Computed values

Calculations on an O atom (bonded to 3 In and 1 Ga; to 2 In and 2 Ga without the defect; 3.97 Å from the defect) at interstitial H (charge +1; as a hydroxyl; nearest metals In at 2.6 Å, In at 2.7 Å, Zn at 2.8 Å, Zn at 3.0 Å and In at 3.1 Å) in low-density amorphous InGaZnO4 (5.53 g/cm³) with HSE06 on r2SCAN geometries (remark: such values missed their lab check; a learned potential made the glass) yield an electric quadrupole coupling constant C_Q of the O-17 nucleus of 2.84 MHz.